PET-OMat-S (machine-learned potential) predicts that a neutral silver vacancy defect (Vac_Ag) in AgCd2GaSe4 (Cm) (32-atom supercell, elemental reference states) has a ΔEf of 0.64 eV.
HSE06 gives a neutral O vacancy (site 1 of 4) in La5Ir2O12 (C2/m) (38-atom cell, from the pure elements) (remark: doubtful: it includes the strain energy of another functional's geometry) a ΔEf of 3.12 eV.
rev-vdW-DF2 predicts that a neutral scandium-on-platinum antisite defect (Sc_Pt) (11-fold site) in PPt5Sc (P4/mmm) (28-atom supercell, elemental reference states) (remark: doubtful: it includes the strain energy of another functional's geometry) has a ΔEf of -0.59 eV.
rev-vdW-DF2 gives a neutral gallium vacancy defect (Vac_Ga) (9-fold site) in Ga3Lu5O (Fmmm) (36-atom supercell, elemental reference states) (remark: doubtful: it includes the strain energy of another functional's geometry) a ΔEf of 2.56 eV.
PBEsol gives a neutral Ge vacancy (site 2 of 6) in PbSi5Ge6 (P3m1) (36-atom cell, from the pure elements) (remark: doubtful: the cell's symmetry or starting geometry may have kept it from a lower structure) a ΔEf of -0.44 eV.
LDA predicts that a neutral zirconium vacancy defect (Vac_Zr) (site 2 of 2) in MoN2Zr (R-3) (48-atom supercell, elemental reference states) (remark: doubtful: it includes the strain energy of another functional's geometry) has a ΔEf of 5.36 eV.
HSE06+D3(BJ) gives a neutral Sn-on-S antisite (site 2 of 6) in HfSnS3Te (Cm) (24-atom cell, from the pure elements) (remark: doubtful: it includes the strain energy of another functional's geometry) a ΔEf of 1.55 eV.
r2SCAN predicts that a neutral calcium-on-potassium antisite defect (Ca_K) (site 2 of 2) in CaK2O4Sn (P2/m) (32-atom supercell, elemental reference states) has a ΔEf of -1.04 eV.
optB88-vdW gives neutral interstitial carbon (C_i) in C2TaV (P3) (36-atom supercell, elemental reference states) (remark: doubtful: it includes the strain energy of another functional's geometry) a ΔEf of -0.02 eV.
PBEsol gives a neutral Si vacancy (next to 4 Si, 2 Ti and 2 Zr) in ZrTiCu2Si4 (P4mm) (32-atom cell, from the pure elements) a ΔEf of 2.44 eV.
AM05 gives a neutral Hg vacancy in MgHgTe2 (P-4m2) (32-atom cell, from the pure elements) (remark: doubtful: it includes the strain energy of another functional's geometry) a ΔEf of 2.10 eV.
PBEsol gives neutral interstitial hafnium (Hf_i) in FeGe2Hf6 (P31m) (27-atom supercell, elemental reference states) a ΔEf of 3.58 eV.
r2SCAN+D3(BJ)-ATM predicts that a neutral indium-on-selenium antisite defect (In_Se) (site 5 of 6) in Ga3In5Se6Te2 (P3m1) (48-atom supercell, elemental reference states) (remark: doubtful: it includes the strain energy of another functional's geometry) has a ΔEf of 2.47 eV.
PET-OMat-S (machine-learned potential) predicts that a neutral molybdenum vacancy defect (Vac_Mo) (site 2 of 4) in Mo15Nb (Pm-3m) (Mo-rich limit, 32-atom supercell) has a ΔEf of 3.11 eV.
LDA predicts that a neutral tellurium vacancy defect (Vac_Te) (site 4 of 5) in SeTe5Zn6 (Pm) (24-atom supercell, elemental reference states) (remark: doubtful: it includes the strain energy of another functional's geometry) has a ΔEf of 3.71 eV.
PBEsol predicts that a neutral rhodium vacancy defect (Vac_Rh) (site 2 of 3) in PtRh3Y4 (P4/mmm) (32-atom supercell, elemental reference states) has a ΔEf of 1.28 eV.
r2SCAN+rVV10 gives a neutral arsenic vacancy defect (Vac_As) (site 2 of 3) in As4Cu3NiSr2 (P-4m2) (30-atom supercell, elemental reference states) a ΔEf of 0.70 eV.
r2SCAN predicts that a neutral hydrogen interstitial (H_i) in CoCr4CuS8 (F-43m) (28-atom supercell, elemental reference states) has a ΔEf of 0.66 eV.
HSE06 gives a neutral Pd interstitial in LaYPd4Al2 (P-6m2) (32-atom cell, from the pure elements) (remark: doubtful: it includes the strain energy of another functional's geometry) a ΔEf of -0.64 eV.
HSE06 predicts that a neutral sulfur vacancy defect (Vac_S) (site 3 of 3) in MoS3Te5W3 (P1) (24-atom supercell, elemental reference states) (remark: doubtful: it includes the strain energy of another functional's geometry) has a ΔEf of 3.81 eV.
MACE-MPA-0 (machine-learned potential) gives a neutral germanium vacancy defect (Vac_Ge) (site 7 of 7) in Ge7Si2Sn7 (P3m1) (48-atom supercell, elemental reference states) a ΔEf of 0.96 eV.
r2SCAN+D3(BJ) predicts that neutral interstitial magnesium (Mg_i) in CdMg3O6Sn2 (Pm) (24-atom supercell, elemental reference states) has a ΔEf of -1.09 eV.
HSE06 gives a neutral platinum vacancy defect (Vac_Pt) (site 1 of 4) in CuPt2 (P3m1) (Pt-rich limit, 36-atom supercell) (remark: doubtful: it includes the strain energy of another functional's geometry) a ΔEf of 1.63 eV.
HSE06 predicts that a neutral gallium vacancy defect (Vac_Ga) (site 1 of 3) in AlGa3P3Sb (Pmm2) (32-atom supercell, elemental reference states) (remark: doubtful: it includes the strain energy of another functional's geometry) has a ΔEf of 3.09 eV.